Simulation summary

compound	functional	remark	electron barrier [eV]	hole barrier [eV]
PtCoO2 deposited on β-Ga2O3 (010)	r2SCAN with HSE06 band edges	this method failed its lab check	1.18	3.01